| compound | symmetry | system | method | ¹³C Fermi contact term a [MHz] | b(¹³C) (where A∥ = a + 2b) [MHz] | site spin magnetisation (Voronoi-cell integration) [electrons] | s-projected spin magnetization within the atom's PAW sphere [electrons] | p-projected spin magnetization within the atom's PAW sphere [electrons] |
|---|---|---|---|---|---|---|---|---|
| C | Fd-3m, #227 | Be–Mg complex (Be(C)–Mg(C)), charge -1, spin 1/2, about Cs symmetry, nucleus: C with 4 C at 1.53 to 1.55 Å, 2.38 Å from the atom with the most spin, mean of 2 alike | DFT-HSE06 | 27.3 | 4.70 | 0.035 | 0.004 | 0.023 |